First-principles data

RPA@r2SCAN predicts that Na3LiB4C4 [P-6m2] (remark: doubtful: the cell and its end members may not have kept one structure) has a mixing energy relative to NaBC and LiBC in the P-6m2 structure of 20.32 meV per atom.
r²SCAN gives Al substituting for Hg (site 2 of 2) in CdHgZnSe3 [P1] (1 in 4) a lattice parameter along the a axis of 4.223 Å, a cell length b of 6.862 Å, a unit-cell parameter c of 11.29 Å, a ⟨d⟩ from the doped site to its 4 NNs of 2.444 Å and a lattice volume change on a per-atom basis of -0.664 %.
GGA-PBEsol gives Rb2NaLiTe2 [P-4m2] a lattice parameter along the a axis of 5.030 Å, a unit-cell parameter c of 8.098 Å, a volumetric mass density of 3.697 g/cm^3, a mean distance to the closest neighbouring atom of 3.238 Å and an average distance between Na and its 4 nearest neighbours of 3.010 Å.
HSE predicts that the neutral point defect H_i in V2NbMoTe8 [Pmm2] (24-site supercell) has a density of states N(E) averaged over approximately EF ± 0.4 eV of 0.208 states/eV per atom, a spin polarisation near the Fermi level of 58.35 %, a net spin magnetisation per cell of 3.057 μB and a maximum spin magnetic moment on a single atom of 1.659 μB.
r²SCAN predicts that the point defect Si_As (12-fold site) in Ca2Mg5As3N2 [I4/mmm] (substitution level 1/12) has a lattice parameter along the a axis of 4.222 Å, a unit-cell parameter c of 23.62 Å, a ⟨d⟩ from the doped site to its 12 NNs of 3.070 Å and a lattice volume change on a per-atom basis of 0.229 %.
PET-MAD-S 1.6 (machine-learned potential) predicts that Ca5InGa2 [I4/mcm] has a Hill shear modulus of 16.27 GPa, a Young's modulus (Voigt–Reuss–Hill average) of 41.38 GPa, a single-crystal elastic constant C11 of 45.87 GPa, a single-crystal elastic constant C12 of 23.16 GPa, a single-crystal elastic constant C13 of 23.86 GPa and a single-crystal elastic constant C33 of 39.07 GPa.
rVV10 gives BaSrTl4S4 [P2/m] a polycrystalline P-wave velocity of 2.862 km/s, a transverse acoustic velocity vT in polycrystalline form of 1.607 km/s and an elastic Debye temperature θD of 169.6 K.
r²SCAN predicts that YbPd5 [P6/mmm] has an average volume per atom of 17.6 Å3/atom.
r2SCAN+SOC gives LaCuSTe [P21/c] a formation energy from the elements of -1.51 eV per atom.
DFT-LDA predicts that the neutral point defect O_i in Ba5Au2O8 [I4/mmm] (30-site supercell) (remark: doubtful: the moment doesn't fit the electron count, so bands are partly filled on this k-mesh) has a net spin magnetisation per cell of 1.469 μB and a maximum spin magnetic moment on a single atom of 0.490 μB.
HSEsol predicts that ScInN2 [C2/c] has a calculated max. energy gap near EF of 2.744 eV and a calculated HOMO-LUMO gap of 2.744 eV.
GGA-PBEsol predicts that the (001) facet of Gd2CoAl4Ge2 [I4/mmm] (9.7-Å-thick slab) has a workfunction of 2.63 eV.
HSE gives the (11-20) facet of YAgAl4Ge2 [R-3m] (10.5-Å-thick slab) a calculated E_gap of 0.00 eV.
HSEsol predicts that TiV5Pd3 [Fmm2] has a calculated E_gap of 0.00 eV.
GGA-PBEsol predicts that Co2HfSi2 [Fmmm] (remark: doubtful: it relaxed to a cell whose proportions differ from the given one's by over 8%) has an average volume per atom of 13.0 Å3/atom.
HISS+SOC predicts that the (110) surface of Ba2CaTeO6 [Fm-3m] (11.8 Å film) has a calculated smallest valence-to-conduction band gap at the same k-point of 4.515 eV.